DFT results

Crystal, Space group, Case, Theory, Remark, Result
orthorhombic Al2GaYN4, Pmm2, under uniaxial strain of +1.2% in the [010] direction, MACE-MPA-0+D3(BJ) (machine-learned potential), -, V/N 12 A^3/atom
monoclinic NiPtO4, P2/m, -, rVV10, -, lowest zone-centre optic mode frequency (negative when imaginary) 183.0 cm⁻¹
hexagonal YSH, P63/mmc, +1% biaxial strain parallel to (11-20), DFT-PBEsol, -, lowest zone-centre optic mode frequency (negative when imaginary) 125.7 cm⁻¹
tetragonal Nb2V, I4/mmm, with the lattice vectors of VMo2, MS2, -, density of states N(E) averaged over approximately EF ± 0.2 eV 1.405 states/eV per atom; Fermi velocity averaged over the Fermi surface 4.369 10⁵ m/s
Ti5Mo, Cmmm, on the lattice of V5Mo, DFT-PBEsol, -, density of states N(E) averaged over approximately EF ± 0.2 eV 1.391 states/eV per atom
HfSnO4, I-4m2, +1.6% biaxial strain in the (110) plane, DFT-PBEsol, -, strain energy Es 3.684 meV/atom; avg. in-plane stress (+ = tension) 2.786 GPa
tetragonal CuBaGe3, I4mm, with the lattice vectors of BaAuGe3, hybrid DFT (HSE06), -, density of states N(E) averaged over approximately EF ± 0.2 eV 0.209 states/eV per atom
infinite-layer NiLaO2, -, -2.4% biaxial strain parallel to (001), hybrid DFT (HSE06), doubtful, V/N 13 A^3/atom